r²SCAN+rVV10 run on BaHf4Te8 (R-3m) finished: nearest neighbours (Hf–Te) = 2.85 Å, nearest neighbours (Ba–Te) = 3.37 Å
r²SCAN run on PrSi2 (I41/amd) finished: nearest neighbours (Si–Si) = 2.33 Å, nearest neighbours (Pr–Si) = 3.12 Å
r²SCAN run on Ti6TaAl5 (Cmmm) finished: nearest neighbours (Ti–Al) = 2.67 Å, nearest neighbours (Ti–Ta) = 2.76 Å
r²SCAN+U run on MnSc2TeO8 (Cmmm) finished: nearest neighbours (Mn–O) = 1.87 Å, nearest neighbours (Te–O) = 1.90 Å, nearest neighbours (Sc–O) = 2.02 Å
r²SCAN run on NbNiCu (P6/mmm) finished: nearest neighbours (Cu–Cu) = 2.41 Å, nearest neighbours (Ni–Ni) = 2.41 Å, nearest neighbours (Nb–Nb) = 2.49 Å
r²SCAN+rVV10 run on C15H14FNO2 (C2) finished: nearest neighbours (H–O) = 1.02 Å, nearest neighbours (C–H) = 1.08 Å, nearest neighbours (C–N) = 1.28 Å, nearest neighbours (C–O) = 1.34 Å, nearest neighbours (C–F) = 1.35 Å, nearest neighbours (C–C) = 1.38 Å
r²SCAN run on Ba4Zn2Si21 (Ama2) finished: nearest neighbours (Si–Si) = 2.32 Å, nearest neighbours (Zn–Si) = 2.44 Å, nearest neighbours (Ba–Si) = 3.32 Å
r²SCAN run on HfNi5Si (P4/mmm) finished: nearest neighbours (Ni–Si) = 2.28 Å, nearest neighbours (Hf–Ni) = 2.61 Å